AgHgCdSiS4 (I-4, no. 82); MACE-MPA-0 (machine-learned potential) (remark: doubtful: it relaxed to a cell whose proportions differ from the given one's by over 8%); C44: 1.66 GPa; isotropic Poisson ratio (VRH): 0.441; v_L (polycrystal): 2.868 km/s; polycrystalline shear wave velocity: 0.931 km/s; Debye temperature (elastic): 108.8 K
PbCd4Te5 (R3m, no. 160); r²SCAN; calculated density: 5.737 g/cm³; average distance from each atom to its closest neighbor: 2.867 Å; a: 4.655 Å; unit cell dimension c: 59.92 Å; average distance from the Te site to its first coordination shell: 2.884 Å